With HSE, we obtain for a neutral V_Cu center in Au4CuPd3 in C2/m (32-atom supercell) (remark: doubtful: the average over energy may be far from the value at the Fermi level itself, and can even change the other way) a density of states within about 0.4 eV of the Fermi level of 0.276 states/eV per atom.
With GGA-PBEsol, we obtain for a neutral V_La center in La3S8Y5 in R-3m (32-atom supercell) a density of states within about 0.4 eV of the Fermi level of 0.420 states/eV per atom.
With r2SCAN-L, we obtain for Au substituting for Rh in NbRhAs2 in Pnma (1 in 8) a density of states within about 0.4 eV of the Fermi level of 0.410 states/eV per atom.
With GGA-PBEsol, we obtain for AgZr5 in P4/mmm a density of states within about 0.4 eV of the Fermi level of 1.050 states/eV per atom.
Calculations on an Y_Ca center in Al4Ca2InPt3 in P-4m2 (x_Y = 25%) with MGGAC yield a density of states within about 0.4 eV of the Fermi level of 0.465 states/eV per atom.
Calculations on Ca2Pd3Sn2 in R3m with r2SCAN+SOC yield a density of states within about 0.4 eV of the Fermi level of 0.506 states/eV per atom.
With HSE, we obtain for a Ga_Si center in Co3Si in I4/mcm (substitution level 1/8) a density of states within about 0.4 eV of the Fermi level of 0.244 states/eV per atom, a spin polarisation near the Fermi level of -9.06 %, a net spin moment of the cell of 38.58 μB and a largest spin moment on one atom of 1.769 μB.
With GGA-PBEsol, we obtain for a neutral Au_Pt center (site 2 of 3) in AuMg2Pt5 in Pbam (32-atom supercell) a density of states within about 0.4 eV of the Fermi level of 0.707 states/eV per atom.
Calculations on a neutral Sc vacancy in ScRuGa5 in P4/mmm (28-atom cell) with HISS yield a density of states within about 0.4 eV of the Fermi level of 0.322 states/eV per atom.
Calculations on In2NZr4 in I41/amd with GGA-PBEsol yield a density of states within about 0.4 eV of the Fermi level of 0.626 states/eV per atom.
With optB88-vdW, we obtain for CLu3Tl in Pm-3m a density of states within about 0.4 eV of the Fermi level of 0.262 states/eV per atom.
Calculations on Fe14CoPt in Pm-3m with r2SCAN+rVV10 yield a density of states within about 0.4 eV of the Fermi level of 0.589 states/eV per atom, a spin polarisation near the Fermi level of -53.90 % and a largest spin moment on one atom of 2.887 μB.
Calculations on a neutral Cu vacancy in Hf3Cu2Zn3 in P-62m (24-atom cell) with GGA-PBEsol yield a density of states within about 0.4 eV of the Fermi level of 0.828 states/eV per atom.
Calculations on CoPtNi6 in P-6m2 with GGA-PBEsol yield a density of states within about 0.4 eV of the Fermi level of 1.487 states/eV per atom, a spin polarisation near the Fermi level of -66.28 % and a largest spin moment on one atom of 1.891 μB.
With r2SCAN+SOC, we obtain for a neutral Ag_Rh center in AgRh2Zn3 in P4/mmm (24-atom supercell) a density of states within about 0.4 eV of the Fermi level of 0.267 states/eV per atom.
Calculations on Lu substituting for Zr in 1T-ZrTe2 in P-3m1 (1 in 9) with optB88-vdW yield a density of states within about 0.4 eV of the Fermi level of 0.265 states/eV per atom.